Simulation summary

HSE06-D3(BJ)//r2SCAN+rVV10 gives the reaction O-H* + AlCl3 → O-AlCl2* + HCl (first ligand exchange) on hydroxylated (0001) surface of wurtzite-type ZnO, bearing 5.6 bridging OH groups per square nanometre (slab model with a 1.08 nm² lateral cell) (remark: not checked against measurements; a more strongly bound state lies off this path; the polar slab has an unscreened field) a precursor-state adsorption energy before reaction (negative = bound) of -3.95 eV.

HSE06-D3(BJ)//r2SCAN+rVV10 gives the reaction In(CH3)3(g) → In(CH3)2* + CH3* (dissociative adsorption; In(CH3)2 goes to the N atom and CH3 to the Al atom) at two bonded surface atoms (bare Al and bare N) on clean AlN(11-20) (1.07 nm² cell) (remark: not checked against measurements) a precursor-state adsorption energy before reaction (negative = bound) of -2.52 eV.

rev-vdW-DF2//r2SCAN+rVV10 predicts that the etch step *HfBr + HBr(g) → *HfBr-Br + H (on 1 O) (HBr splitting its H-Br bond; once the site has reacted with 1 HBr) on bare amorphous HfO2 (1.19 nm² cell) (remark: not checked against measurements; one patch of a glass that a learned potential made) has an adsorption energy of the unreacted molecule (negative = exothermic) of -0.61 eV.

HSE06-D3(BJ)//r2SCAN+rVV10 gives the reaction AsH3(g) → AsH2* + H* (dissociative adsorption; AsH2 goes to the Ga atom and H to the P atom) at two bonded surface atoms (bare Ga and bare P) on clean GaP(110) (1.25 nm² cell) (remark: not checked against measurements) an energy of adsorption of the unreacted species (exothermic taken as negative) of -0.89 eV and a reaction energy ΔE (separated reactants → product) of -1.18 eV.

r2SCAN+rVV10 gives the reaction SiH4(g) → SiH3* + H* (dissociative adsorption; SiH3 goes to the As atom and H to the Ga atom) at two bonded surface atoms (bare Ga and bare As) on clean cation-polar (A) GaAs(111)-2×2 surface (slab model with a 1.66 nm² lateral cell) (remark: not checked against measurements) a precursor-state adsorption energy before reaction (negative = bound) of -0.23 eV and a reaction energy from separated reactants to product of 0.03 eV.

rev-vdW-DF2//r2SCAN+rVV10 gives the reaction O-SiMe2(NMe2)* + N2H4 → O-SiMe2(NHNH2)* + HNMe2 (co-reactant's ligand exchange; following O-H* + SiMe2(NMe2)2 → O-SiMe2(NMe2)* + HNMe2; the grafted Si is bonded to one O of the surface) on α-cristobalite SiO2(101) with 4.9 single silanols per nm² (1.63 nm² cell) (remark: not checked against measurements) a precursor-state adsorption energy before reaction (negative = bound) of -0.84 eV, an energy change on going from the separated reactants to the separated products of 0.26 eV, a ΔE_rxn from the separated reactants to the separated products, at the most favourable site found of -0.07 eV, an energy change from separated reactants to products still adsorbed on the surface of -0.10 eV and an energy needed to release the adsorbed product into the gas phase of 0.36 eV.

HSE06-D3(BJ)//r2SCAN+rVV10 with a ωB97M-V cluster correction predicts that the etch step (*N)3Si(NH2) + HF(g) → (*N)3SiF + NH3(g) (HF replacing NH2) on amorphous Si3N4 with 4.3 NH2 and 4.3 NH per nm² (at the Si that starts bonded to N at 1.72, N at 1.75, N at 1.77 and N at 1.77 Å, whose 1.72 Å bond breaks, 1.16 nm² cell) (remark: not checked against measurements; one patch of a glass that a learned potential made; one site of one small amorphous model; the surface is metastable, as it has a lower form) has an adsorption energy of the pre-reaction complex (negative if exothermic) of -0.88 eV.

ωB97M-V//r2SCAN+rVV10 predicts that the etch step (*Ge)2(*SiH)GeH + H2O(g) → (*Ge)(*SiH)GeH(OH) + *GeH (H2O breaking the Ge-Ge back bond) on Si0.5Ge0.5(100)-(2×1) surface, each dimer atom capped by one H (periodic surface cell, 1.22 nm² in area) (remark: not checked against measurements; one random arrangement of the alloy) has an adsorption energy of the unreacted molecule (negative = exothermic) of -0.25 eV and a reaction energy relative to the separated reactants of 0.72 eV.

rev-vdW-DF2//r2SCAN+rVV10 gives the etch step (*Ge)2(*GeH)GeH + NH3(g) → (*Ge)2GeH(NH2) + *GeH2 (NH3 breaking the Ge-Ge dimer bond) on (2×1)-reconstructed Ge(100) surface with each dimer atom capped by a single H (simulation box with 1.28 nm² in-plane area) (remark: not checked against measurements) an adsorption energy of the pre-reaction complex (negative if exothermic) of -0.21 eV, a product energy relative to the separated reactants of 0.37 eV and a reaction energy ΔE at the best site identified (product minus isolated reactants) of 0.30 eV.

HSE06-D3(BJ)//r2SCAN+rVV10 gives the reaction PH3(g) + Cl* → PH2* + HCl(g) (exchange with a surface group; the two bonds swap partners) at a surface Si atom on Cl-covered Si(001)-2×1 (2.36 nm² cell) (remark: not checked against measurements) a precursor-state adsorption energy before reaction (negative = bound) of -0.17 eV, an energy change on going from the separated reactants to the separated products of 0.34 eV and an energy change from separated reactants to products still adsorbed on the surface of 0.59 eV.

rev-vdW-DF2//r2SCAN+rVV10 gives the reaction AsH3(g) → AsH2* + H* (dissociative adsorption) at the two atoms of one dimer (bare Si and bare Si) on adsorbate-free Si(001)-2×1 with one Sb atom on the nearest crystallographically similar top site not bonded to the site (slab model with a 2.36 nm² lateral cell) (remark: not checked against measurements) a precursor-state adsorption energy before reaction (negative = bound) of -0.79 eV and a reaction energy from separated reactants to product of -2.33 eV.

ωB97M-V//r2SCAN+rVV10 predicts that the reaction O-H* + SiMe3(NC4H8) → O-SiMe3* + pyrrolidine (first ligand exchange) on hydroxylated (0001) surface of α-Al2O3 with a bridging OH density of 15.3 nm⁻² (slab model with a 1.37 nm² lateral cell) (remark: not checked against measurements) has a precursor-state adsorption energy before reaction (negative = bound) of -0.97 eV, an energy change on going from the separated reactants to the separated products of -0.55 eV, an energy change from separated reactants to products still adsorbed on the surface of -1.03 eV and an energy needed to release the adsorbed product into the gas phase of 0.48 eV.

HSE06-D3(BJ)//r2SCAN+rVV10 predicts that the etch step (*C)3SiF + HF(g) → (*C)2SiF2 + *CH (HF breaking the Si-C back bond) on (0001)-oriented 4H-SiC in which every outermost silicon atom carries one fluorine atom (simulation box with 0.98 nm² in-plane area) (remark: not checked against measurements; on the hexagonally stacked one of this polytype's two terraces) has an adsorption energy of the pre-reaction complex (negative if exothermic) of -0.08 eV and a product energy relative to the separated reactants of 1.38 eV.

r2SCAN+rVV10 predicts that the reaction MoO2Cl2 → MoO2Cl* + Cl* (dissociative adsorption) on clean (001) facet of monoclinic WO3 (slab model with a 1.08 nm² lateral cell) (remark: not checked against measurements) has a precursor-state adsorption energy before reaction (negative = bound) of -1.22 eV and a reaction energy from separated reactants to product of -0.93 eV.